First-principles data

quartz-type boron phosphate in P3$_{1}$21, no. 152 by G0W0 with the Bethe-Salpeter equation (from r2SCAN) → energy of the lowest direct exciton by G0W0 and the Bethe-Salpeter equation 10.16 eV, calculated binding energy of the exciton that the optical gap counts 1.05 eV
Ba$_{2}$CdB$_{6}$O$_{12}$ in R-3, no. 148 by G0W0 with the Bethe-Salpeter equation (from r2SCAN) → energy of the lowest direct exciton by G0W0 and the Bethe-Salpeter equation 6.93 eV, calculated binding energy of the exciton that the optical gap counts 0.99 eV
Cs$_{2}$NaInH$_{6}$ in Fm-3m, no. 225 by G0W0 with the Bethe-Salpeter equation (from r2SCAN) → energy of the lowest direct exciton by G0W0 and the Bethe-Salpeter equation 3.28 eV, calculated binding energy of the exciton that the optical gap counts 0.40 eV
K4SeBr2 in R-3m by G0W0 with the Bethe-Salpeter equation (from r2SCAN) → energy of the lowest direct exciton by G0W0 and the Bethe-Salpeter equation 3.78 eV, calculated binding energy of the exciton that the optical gap counts 0.96 eV
CsK$_{2}$Ho(PO$_{4}$)$_{2}$ in P-3m1, no. 164 by G0W0 with the Bethe-Salpeter equation (from r2SCAN) (remark: 4f levels left out) → energy of the lowest direct exciton by G0W0 and the Bethe-Salpeter equation 7.56 eV, calculated binding energy of the exciton that the optical gap counts 0.82 eV
potassium magnesium chloride in P4/mbm, no. 127 by G0W0 with the Bethe-Salpeter equation (from r2SCAN) → energy of the lowest direct exciton by G0W0 and the Bethe-Salpeter equation 7.53 eV, calculated binding energy of the exciton that the optical gap counts 0.84 eV
rhodium vanadate in Pnc2, no. 30 by G0W0 with the Bethe-Salpeter equation (from r2SCAN) → energy of the lowest direct exciton by G0W0 and the Bethe-Salpeter equation 0.90 eV, calculated binding energy of the exciton that the optical gap counts 0.09 eV
Li$_{2}$NiO$_{3}$ in C2/m, no. 12 by G0W0 with the Bethe-Salpeter equation (from r2SCAN) → energy of the lowest direct exciton by G0W0 and the Bethe-Salpeter equation 1.78 eV, binding energy of the lowest singlet exciton on G0W0's levels 0.87 eV
perovskite barium hafnium sulfide by G0W0 with the Wannier-Mott model (from r2SCAN) → energy of the lowest direct exciton by G0W0 and the Bethe-Salpeter equation 2.39 eV
CsGeH$_{3}$ in P2$_{1}$/m, no. 11 by G0W0 with the Bethe-Salpeter equation (from r2SCAN) → energy of the lowest direct exciton by G0W0 and the Bethe-Salpeter equation 3.97 eV, calculated binding energy of the exciton that the optical gap counts 0.69 eV